tetragonal Ir1 Mo2 Rh1 [P4/mmm, no. 123], under biaxial strain of +2.4% in the (001) plane, other dimensions fixed by PBEsol (remark: without LO-TO splitting) -> highest phonon wavenumber at q = 0 (without LO–TO splitting) 179 cm-1
Ta3Ti2 [I4/mmm] by PET-OMat-S (machine-learned potential) (remark: doubtful: it relaxed to a cell whose proportions differ from the given one's by over 8%; without LO-TO splitting) -> highest phonon wavenumber at q = 0 (without LO–TO splitting) 211 cm-1
tetragonal Pt1 Zn3 [P4/mmm, no. 123] by PET-OMat-S (machine-learned potential) (remark: without LO-TO splitting) -> highest phonon wavenumber at q = 0 (without LO–TO splitting) 174 cm-1
orthorhombic Ag3 Ca1 Ga2 [Cmmm, no. 65], biaxially strained by -1% in the (001) plane by MACE-MPA-0 (machine-learned potential) (remark: without LO-TO splitting) -> highest phonon wavenumber at q = 0 (without LO–TO splitting) 196 cm-1
tetragonal Nb1 Pt2 Zn1 [P4/mmm, no. 123] by r2SCAN (remark: without LO-TO splitting) -> highest phonon wavenumber at q = 0 (without LO–TO splitting) 217 cm-1
trigonal ordered GaP0.5As0.25Sb0.25 [P3m1, no. 156], under uniaxial strain of +2% in the [1-100] direction, other dimensions fixed by PBEsol (remark: without LO-TO splitting) -> highest phonon wavenumber at q = 0 (without LO–TO splitting) 353 cm-1
Y3ZnAl2 [P4/mmm] by PET-MAD-S 1.6 (machine-learned potential) (remark: without LO-TO splitting) -> highest phonon wavenumber at q = 0 (without LO–TO splitting) 241 cm-1
RbK2LaBr6 [R3] by MACE-MPA-0+D3(BJ) (machine-learned potential) (remark: without LO-TO splitting) -> highest phonon wavenumber at q = 0 (without LO–TO splitting) 154 cm-1
orthorhombic Cs1 Fr3 H4 Pt2 [Amm2, no. 38], biaxially strained by +1.5% in the (100) plane by HISS (remark: without LO-TO splitting) -> highest phonon wavenumber at q = 0 (without LO–TO splitting) 1968 cm-1
tetragonal Mg1 Te1 [P42/mnm, no. 136], at 4 GPa by PET-OMat-S (machine-learned potential) (remark: doubtful: the result may have an error that comes from the set-up or the analysis; without LO-TO splitting) -> highest phonon wavenumber at q = 0 (without LO–TO splitting) 206 cm-1
Cs2BiOF5 [I4mm] by r2SCAN (remark: without LO-TO splitting) -> highest phonon wavenumber at q = 0 (without LO–TO splitting) 685 cm-1
cubic Al1 Hg1 Sc1 Zn1 [F-43m, no. 216] by PET-OMAD-S (machine-learned potential) (remark: without LO-TO splitting) -> highest phonon wavenumber at q = 0 (without LO–TO splitting) 200 cm-1
rhombohedral Ca1 F6 Mn1 [R-3, no. 148], ε_[0001] = -3%, uniaxial by SevenNet-l3i5 (machine-learned potential) (remark: without LO-TO splitting) -> highest phonon wavenumber at q = 0 (without LO–TO splitting) 596 cm-1
rhombohedral Cs1 I1 O3 [R3m, no. 160], same cell size and shape as RbIO3 by PBEsol (remark: without LO-TO splitting) -> highest phonon wavenumber at q = 0 (without LO–TO splitting) 709 cm-1
TiAl2 [P6222], on the lattice of TiSi2 by HSE06 (remark: without LO-TO splitting) -> highest phonon wavenumber at q = 0 (without LO–TO splitting) 441 cm-1
Li2CdI4 [P-42m] by LDA (remark: without LO-TO splitting) -> highest phonon wavenumber at q = 0 (without LO–TO splitting) 334 cm-1
triclinic Ag1 Cu1 Ge1 S3 Se1 Sr1 [P1, no. 1], at 8 GPa by HISS (remark: without LO-TO splitting) -> highest phonon wavenumber at q = 0 (without LO–TO splitting) 457 cm-1
trigonal Al3 Pt2 [P-3m1, no. 164] by MACE-MPA-0 (machine-learned potential) (remark: without LO-TO splitting) -> highest phonon wavenumber at q = 0 (without LO–TO splitting) 335 cm-1
YCo2Sn [Fm-3m] by r2SCAN (remark: without LO-TO splitting) -> highest phonon wavenumber at q = 0 (without LO–TO splitting) 216 cm-1
trigonal Cu2 F6 Sr1 [P-31m, no. 162], same cell size and shape as SrNi2F6 by PBEsol (remark: without LO-TO splitting) -> highest phonon wavenumber at q = 0 (without LO–TO splitting) 435 cm-1
orthorhombic I5 Na4 Tl1 [Immm, no. 71] by HSE06 (remark: without LO-TO splitting) -> highest phonon wavenumber at q = 0 (without LO–TO splitting) 152 cm-1
rhombohedral ordered Ge0.375Si0.625 [R3m, no. 160], ε_[0001] = +1.6%, uniaxial by LDA (remark: without LO-TO splitting) -> highest phonon wavenumber at q = 0 (without LO–TO splitting) 495 cm-1
trigonal Hf1 Li2 P2 [P-3m1, no. 164] by r2SCAN (remark: without LO-TO splitting) -> highest phonon wavenumber at q = 0 (without LO–TO splitting) 431 cm-1
tetragonal As2 B4 Bi1 N1 [I-4, no. 82] by PBEsol (remark: without LO-TO splitting) -> highest phonon wavenumber at q = 0 (without LO–TO splitting) 798 cm-1